DFT results

Within r2SCAN+rVV10, a C atom (in C8H25HfN4; bonded to 3 H and N; one of 8 alike) of reacted Hf(NMe2)4 (split into C6H18HfN3 (on O) and C2H7N (with H from the slab, with no bond to the surface)) on GaN(10-10), with one OH on each top Ga and one H on each top N (coverage 1.01 per nm²) (remark: other products may be lower) is found to have a shortest C-H bond distance of 1.09 Å, a d_max(C–H) of 1.10 Å, a bond length d(C-N) of 1.45 Å and a z − z(top heavy atom of the adsorbate-free surface) of 4.1 Å.
An ordered monolayer of the sulfonic acid C6H6O3S (R-SO3H → RSO3* + H*, R = phenyl, H* on a surface anion) on bare monoclinic ZrO2(-111) was studied in rev-vdW-DF2 (remark: this kind of calculation missed its lab check), where its more stable of the coverages 2.25 and 4.51 by energy per molecule equals 2.25 molecules/nm².
An O atom (bonded to 2 In and 1 Zn at 1.92 to 2.10 Å) in amorphous In-Ga-Zn oxide (In:Ga:Zn = 2:1:2) (defect-free, quenched sample 5) was studied in r2SCAN with semicore states (remark: such values missed their lab check; a learned potential made the glass), where its ¹⁷O NMR quadrupolar coupling parameter C_Q equals 5.25 MHz.
Within HSE06 on r2SCAN geometries, an O atom (neighbours Ga at 1.86 Å (which has 4 O), Ga at 1.87 Å (4 O), Ga at 1.92 Å (4 O); 2.07 Å from the defect) at an O vacancy (charge +2; the missing O was bonded to 3 Ga; nearest metals Ga at 2.1 Å, Ga at 2.2 Å, Ga at 3.0 Å, Ga at 3.1 Å and Ga at 3.3 Å) in Ga2O3 in the amorphous state (remark: such values missed their lab check; a learned potential made the glass) is found to have a ¹⁷O NMR quadrupolar coupling parameter C_Q of 7.43 MHz and an EFG asymmetry parameter η of 0.21.
aqueous complex formation ([Sn(C2H3N3)(H2O)3]^2+ + C2H3N3 = [Sn(C2H3N3)2(H2O)3]^2+) (ligand, in any protonation state: 1,2,4-triazole) was studied in r2SCAN-D4/SMD//B3LYP-D4 with no outer waters (remark: the same calculation in ωB97M-V/SMD missed its lab check; the method's mean absolute error on like measurements is 10.1 log units), where its log K for binding at 25 °C equals -0.4.
Vanadium replacing Ti in anatase titanium dioxide (charge +2, spin 1/2, about C1 symmetry, nucleus: Ti with 6 O at 1.88 to 2.23 Å, 2.23 Å from the atom with the most spin) was studied in r2SCAN on HSE06 geometries (remark: a lower, rearranged state exists), where its site spin magnetisation (Voronoi-cell integration) equals -0.011 electrons.
The band of the symmetric C-H stretch of CH3 bonded to Si (3 modes per cell) at the reacting site before the step O-SiMe3* + ZrCl4 → O-ZrCl3* + SiMe3Cl (earlier: SiMe3(NMe2) binds at O-H and loses NMe2 as HNMe2) on α-cristobalite SiO2(101) with 4.9 single silanols per nm² (1.6 nm² cell) was studied in PBEsol (remark: such values missed their lab check in r2SCAN+rVV10), where its mean harmonic wavenumber weighted by IR intensity equals 2945 cm^-1.
Within r2SCAN, a B interstitial (B_i) in dititanium nitride in P42/mnm, tetragonal (other low-energy geometry: B_N with the ejected host N off-lattice, B–Ti coordination number 6, B offset 0.04 Å from the nearest ideal N site) is found to have a B Bader charge of -2.23 e and a boron atomic volume V from Bader partitioning of 15.8 Å^3.
The Si-Y pair (Si_Hf–Y_Hf) in hafnium silicate in I41/amd, tetragonal (charge 0, spin 1/2, about Cs symmetry, nucleus: Hf with 8 O at 2.08 to 2.29 Å, 4.13 Å from the atom with the most spin) was studied in HSE06 (remark: a lower, rearranged state exists; the isotropic part lacks core polarization), where its ¹⁷⁷Hf Fermi contact hyperfine interaction equals -1.57 MHz and its ¹⁷⁷Hf dipolar HFC A_dip (A∥ = A_iso + 2A_dip) equals 0.15 MHz.
Within r2SCAN + T-matrix and Boltzmann transport, vanadium replacing C in beta-silicon carbide (q = +1, spin moment 2 μB, V relaxed off-site into an interstitial-vacancy-like configuration, defect density 1e20 cm⁻³, without phonon-carrier scattering) (remark: this method missed its lab check on dopants that give free carriers; the defect's scattering is probably a little low; leaves out scattering by the defect's spin or reorientation; may not be converged in the phonon mesh) is found to have a κ_L at 200 K of 226 W/m·K, a κ_L at 400 K of 136 W/m·K and a κ_L at 600 K of 101 W/m·K.
Within HSE06, a Si dangling bond (backed by two O and one Si) with Al in place of the Si near the interface of SiO2 on Si(001) (model 2) (0.9 Å into the amorphous SiO2 from interface 1) (remark: one site in one model; the defect moves or rebonds away from this site) is found to have a net spin magnetic moment in charge state -1 of 1 μ_B, a length of the shortest bond formed by the Al atom, with O, charge state -1 of 1.734 Å, an IAO-based partial atomic charge on Al at total charge -1 of 1.15 e and a peak single-atom spin from Hirshfeld population analysis, on Si, in the -1 charge state of 0.51 μ_B.
Within r2SCAN, the F-43m ZnTe host with sodium incorporated at 3.12% of the zinc lattice positions (5.6×10²⁰ cm⁻³) (periodically arranged neutral dopants, cell fixed to the undoped r2SCAN+rVV10 one) (remark: not checked against measurements) is found to have a difference in Fermi level depth in the valence band (with SOC minus without, undoped host, rigid bands, equal hole count) of 0.132 eV.
Within HSE06 band edges on the r2SCAN+rVV10 line-up, a wurtzite-structured Al0.67Sc0.33N(0001) thin film with cobalt (0001) top and bottom electrodes shorted together (8 cation layers thick, ordered alloy with zigzag minority-cation chains, hcp Co strained to match the film, single domain, abrupt interfaces) (remark: this method missed its lab check; an electrode reconstructed) is found to have a Φ_n (P pointing away from the interface) of 1.78 eV, an electron barrier height for polarization directed toward the interface of 1.90 eV, a hole barrier Φ_h at the interface with negative bound polarization charge of 2.44 eV and a depth of the valence-band maximum below the electrode Fermi level (P toward the interface) of 2.32 eV.
The reaction Cu* + Cl* + C2H6(g) → Cu vacancy + Cu(C2H5)(g) + HCl(g) at a top Cu atom (originally bonded to 3 Cl) on (110) surface of CuCl (A = 1.60 nm² per surface cell) was studied in rev-vdW-DF2//r2SCAN+rVV10 (remark: r2SCAN+rVV10 missed its lab check on which materials etch; the whole slab distorted, so it may not be the real surface), where its overall reaction energy, normalized per atom removed equals 3.81 eV.
The band of the rock of NH2 bonded to Al (the lower in wavenumber of 2 such; 2 modes per cell) at the reacting site after the step N-H* + HfCl4 → N-HfCl3* + HCl on saturated AlN(10-10) with one Al–NH2 bond per topmost Al and one N–H bond per topmost N (A_cell = 0.9 nm²) was studied in rev-vdW-DF2 (remark: the product may have lower forms; less sure, as it couples to atoms that were held), where its mean harmonic wavenumber weighted by IR intensity equals 678 cm^-1.
an H interstitial near the SiO2/GaN(1-100) interface (in GaN, 1.3 Å from interface 2, +1 charge state attached to 1 N, -1 charge state attached to 3 Ga) was studied in r2SCAN (remark: one site in one model; one charge is only metastable; its depth differs with its charge; the same calculation in HSE06 missed its lab check), where its E(+1/-1) − E_V, with E_V of GaN equals 2.42 eV.
Within HSE06, interstitial B in YAl3N4 in Cm (an ordered alloy, with the pure elements as reservoirs) (remark: a lower state may be missing; not checked against measurements) is found to have a defect formation energy ΔH_D,q (q = +2, E_F = E_V) of -3.35 eV.
Within r2SCAN+rVV10//rev-vdW-DF2, the BH2F/Rh(100) adsorption system (remark: the same calculation in rev-vdW-DF2 missed its lab check on binding energies; some starts fell apart, so it may be short-lived) is found to have a Gibbs adsorption energy within the harmonic approximation at 200 °C and 10 Pa of 0.77 eV, a Gibbs adsorption energy within the harmonic approximation at 300 °C and 10 Pa of 0.95 eV and a Gibbs adsorption energy within the harmonic approximation at 400 °C and 10 Pa of 1.12 eV.
Within r2SCAN+rVV10, WF6 on hydroxylated MgO(111) bearing 13.1 bridging OH groups per nm² (undissociated, 1.09 molecules/nm²) (remark: at best metastable, as a reacted form is lower in r2SCAN+rVV10; a bond of the surface opens) is found to have an E_def,surf of 3.96 eV, an adsorbate strain energy (distortion/interaction analysis) of 3.91 eV, an interaction energy of the deformed adsorbate and surface of -9.76 eV and a nonlocal dispersion contribution to the adsorption energy of -0.41 eV.
The etch step (*As)2(*AsH)InF → the surface without it + InF(g) (InF leaving; once the site has reacted with 1 HF) on unpassivated InAs(110) surface (A = 1.57 nm² per surface cell) was studied in r2SCAN+rVV10, where its ΔZPE for the step to the separated products equals -0.05 eV.
Within PBEsol on HSE06 geometries, the N-Cu pair (N_O–Cu_i) in m-hafnium oxide (charge +1, spin 1/2, on the O site with 3 Hf at a mean 2.08 Å, about C1 symmetry, nucleus: Hf with 7 O at 2.04 to 2.23 Å and 1 Cu at 2.54 Å, 2.54 Å from the atom with the most spin) is found to have a site spin magnetisation (Voronoi-cell integration) of -0.004 electrons.
SiH2CH3 adsorbed on Si-terminated Mo3Si(110) precovered with 17.0 O per nm² (lateral cell area: 1.35 nm²) was studied in rev-vdW-DF2 (remark: the surface itself rearranges; the layer rearranges into a lower form than its reference; the layer has a lower arrangement that the search missed; the search may have missed a lower arrangement of the layer; may include a further rebuilding of the surface), where its shortest bond from adsorbate Si to surface Si equals 2.35 Å, its intra-adsorbate C–H bond length equals 1.10 Å, its intra-adsorbate C–Si bond length equals 1.87 Å and its maximum Si–H bond distance in the adsorbate equals 1.50 Å.
InMe3 adsorbed on fluorinated bixbyite Y2O3(111), with 9.3 F per nm² (coverage 0.52 per nm², intact) was studied in HSE06-D3//r2SCAN+rVV10 (remark: not checked against measurements; one of several forms of this termination), where its adsorption energy E_ads (negative = exothermic) equals -1.50 eV.
Within optB88-vdW//rev-vdW-DF2, Si2H6* → 2 SiH3* on acac-precovered Ru(0001) (1.9 acac/nm²) (1.59 nm² cell, acac: acetylacetonate) (remark: the same calculation in rev-vdW-DF2 missed its lab check on clean surfaces' barriers; an adsorbate has partly split; it may split as it lands; the barrier may be too high, as the path starts above the reactants' lowest state; an earlier saddle may be higher) is found to have a reaction barrier measured from the adsorbed reactant of 0.90 eV.